Calculated properties

At the HSE06 level, an O vacancy near the interface of orthorhombic Hf0.5Zr0.5O2(100) on amorphous Al2O3 (5.9 Å into the orthorhombic Hf0.5Zr0.5O2 from interface 1, at a site bonded to 1 Hf + 2 Zr) (remark: one site in one model; this method missed its lab check) shows a thermodynamic transition level (0/-2) with respect to the valence band maximum of orthorhombic Hf0.5Zr0.5O2 of 5.03 eV, a (0/-2) thermodynamic charge transition level referenced to the conduction-band minimum of orthorhombic Hf0.5Zr0.5O2, positive downward of 0.53 eV, a (0/-2) charge transition level above the VBM of amorphous Al2O3 of 4.82 eV and a trap depth below the conduction band of amorphous Al2O3, 0/-2 transition of 0.62 eV.
According to r2SCAN, the H-decorated V_O near the interface between the (100) face of orthorhombic Hf0.5Zr0.5O2 and amorphous SiO2 (offset 0.3 Å from interface no. 2 toward the interior of the orthorhombic Hf0.5Zr0.5O2) (remark: one site in one model; the passivant doesn't stay bonded at the defect; a nearby site is lower; a lower state of another sort isn't counted; includes a wider rearrangement of the stack; its depth differs with its charge; the same calculation in HSE06 missed its lab check) has a thermodynamic transition level (+3/+1) with respect to the valence band maximum of orthorhombic Hf0.5Zr0.5O2 of 1.94 eV.